Task: estimate the LDA result for Gd2S3-type scandia (remark: doubtful: it includes the strain energy of another functional's geometry).
Answer: formation energy per atom -4.0 eV/atom
In experiments on Sc2O3 (Ia-3), the formation enthalpy is -1910.6 kJ/mol.

Task: estimate the HSE06 result for NbHf2CN2 (I4mm) (remark: doubtful: it includes the strain energy of another functional's geometry).
Answer: formation energy per atom -1.3 eV/atom

Q: What does PBEsol give for AlFeO4 (I41md) (remark: not the ground state)?
A: The formation energy per atom is -1.9 eV/atom.

Task: estimate the PET-OMat-S (machine-learned potential) result for Au2CuBa4 (C2/m).
Answer: formation energy per atom -0.4 eV/atom

Q: What does HSE06 give for K2NaI3 (Immm)?
A: The formation energy per atom is -1.6 eV/atom.

Task: estimate the PBEsol result for CoCu5Sn6 (R-3).
Answer: formation energy per atom -0.1 eV/atom

Q: What does PBEsol give for Al2BaGe2 (I4/mmm)?
A: The formation energy per atom is -0.4 eV/atom.

Q: What does HSE06 give for RuCaBN (P4/nmm) (remark: doubtful: it includes the strain energy of another functional's geometry)?
A: The formation energy per atom is -0.7 eV/atom.

Task: estimate the PBEsol result for V4Co5 (I4/mmm).
Answer: formation energy per atom -0.2 eV/atom

Task: estimate the PBEsol result for Li3NaC2O6 (P-3m1).
Answer: formation energy per atom -1.8 eV/atom

Task: estimate the r2SCAN+rVV10 result for Zn2Ca2SO3 (Pmm2) (remark: doubtful: it includes the strain energy of another functional's geometry).
Answer: formation energy per atom -2.0 eV/atom

Q: What does rev-vdW-DF2 give for Sn3ZrTe7S (Pm)?
A: The formation energy per atom is -0.3 eV/atom.

Q: What does MS1 give for CuYS2 (P3m1) (remark: doubtful: it includes the strain energy of another functional's geometry)?
A: The formation energy per atom is -1.4 eV/atom.

Task: estimate the LDA result for Cu7Al3 (C2/m) (remark: doubtful: it includes the strain energy of another functional's geometry).
Answer: formation energy per atom -0.2 eV/atom

Q: What does PET-OMat-S (machine-learned potential) give for Sb2AsS2 (C2/m) (remark: doubtful: it includes the strain energy of another functional's geometry)?
A: The formation energy per atom is -0.2 eV/atom.

Task: estimate the PBEsol result for HfNbCSn (P63mc).
Answer: formation energy per atom -0.7 eV/atom

Q: What does r²SCAN give for Al2InSc4N7 (R-3m)?
A: The formation energy per atom is -1.6 eV/atom.

Q: What does r²SCAN give for Ga5P3As2 (Cm)?
A: The formation energy per atom is -0.5 eV/atom.

Task: estimate the GAM result for Ga2Mo2C (P63/mmc).
Answer: formation energy per atom 0.0 eV/atom

Q: What does r2SCAN+SOC give for PtTaSi (Pnma)?
A: The formation energy per atom is -0.7 eV/atom.

Q: What does PET-OMat-S (machine-learned potential) give for SnFe8Ta3 (R3m)?
A: The formation energy per atom is -0.2 eV/atom.

Q: What does LDA give for PdPt2CaSr3 (R3m) (remark: doubtful: it includes the strain energy of another functional's geometry)?
A: The formation energy per atom is -0.7 eV/atom.

Task: estimate the LDA result for MoYO4 (I41/amd) (remark: doubtful: it includes the strain energy of another functional's geometry).
Answer: formation energy per atom -2.8 eV/atom

Task: estimate the r²SCAN result for InGaNAs (Pmc21).
Answer: formation energy per atom -0.3 eV/atom

Task: estimate the rev-vdW-DF2 result for InSbO3 (R-3).
Answer: formation energy per atom -1.5 eV/atom

Task: estimate the r²SCAN result for Pb3MgS2SeTe (I4mm).
Answer: formation energy per atom -0.7 eV/atom

Task: estimate the PBEsol result for TiWO4 (I41md).
Answer: formation energy per atom -2.5 eV/atom

Task: estimate the MACE-MPA-0 (machine-learned potential) result for BiSrO3 (R-3).
Answer: formation energy per atom -2.0 eV/atom

Task: estimate the HSE06 result for BaAl4O7 (C2/c) (remark: doubtful: it includes the strain energy of another functional's geometry).
Answer: formation energy per atom -3.2 eV/atom

Task: estimate the PBEsol result for In2Ag2STe2Se (C2).
Answer: formation energy per atom -0.3 eV/atom

Q: What does r²SCAN give for Zn2CdS2Te (P3m1)?
A: The formation energy per atom is -0.7 eV/atom.

Q: What does WC give for W4Mo3C7 (P-6m2) (remark: doubtful: it includes the strain energy of another functional's geometry)?
A: The formation energy per atom is -0.2 eV/atom.